Simulation summary

formula & symmetry & theory & remark & result & lab value \\
\hline
orthorhombic TiTaF$_7$ & Pnnm & r2SCAN+U+rVV10 & the magnetic order is undecided & net magnetic moment 0.11 μB per atom & - \\
hexagonal K$_5$CdP$_2$I & P6$_3$/mmc & DFT-r2SCAN & - & formation energy -0.72 eV per atom & - \\
agricolaite (K$_4$UO$_2$(CO$_3$)$_3$) & - & DFT-HSE06 & - & calculated least direct gap 4.40 eV; density 3.42 g/cm³; energy above competing phases -73 meV/atom & density = 3.531 g/cm³ (agricolaite, calculated from X-ray cell, X-ray density) \\
tetragonal Cu$_3$CdAs$_4$ & I$\bar{4}$2m & r2SCAN+rVV10 & - & volume 20.8 Å³ per atom & - \\
Be12Sb4O21 & Cmc21 & DFT-r2SCAN & - & calculated band gap 4.24 eV & - \\
monoclinic GeIr$_2$O$_5$ & Cc & DFT-r2SCAN & - & density 10.59 g/cm³; energy above competing phases 90 meV/atom; cohesive energy 5.17 eV/atom; states at Fermi level 0.36 per eV per atom & - \\
perovskite KVF3 & Pm-3m & r2SCAN+U & - & shear modulus 38 GPa; Young's modulus 97 GPa & - \\
tetragonal Mg$_7$Mn$_5$V$_4$O$_{16}$ & P$\bar{4}$m2 & DFT-r2SCAN & - & bulk modulus 171 GPa & - \\
triclinic Bi$_8$IrO$_{15}$ & P1 & DFT-r2SCAN & - & largest atomic moment 0.94 μB; magnetisation 0.00 T; lead of parallel spins over the best other order -22 meV per magnetic atom & - \\
AuGeSe3 & P-1 & r2SCAN+rVV10 & - & density 5.96 g/cm³; energy above competing phases 26 meV/atom; cohesive energy 3.39 eV/atom & - \\
orthorhombic Mo$_3$CrC$_3$ & Pmn2$_1$ & DFT-r2SCAN & - & volume 10.8 Å³ per atom & - \\
Y2Ni2O5 & P21/m & r2SCAN+U & - & largest atomic moment 1.65 μB; magnetisation 0.00 T; lead of parallel spins over the best other order -41 meV per magnetic atom & - \\
orthorhombic Be$_3$In$_2$O$_4$ & Pca2$_1$ & DFT-r2SCAN & - & volume 10.8 Å³ per atom & - \\
SiB2O5 & P212121 & DFT-r2SCAN & - & volume 9.7 Å³ per atom & - \\
tetragonal Ti$_3$W$_5$Ir$_2$(110) & P4/mmm & DFT-r2SCAN & - & surface energy 2.77 J/m² & - \\
Ca3Co3Fe2O12 & I41/acd & r2SCAN+U & - & calculated band gap 0.87 eV & - \\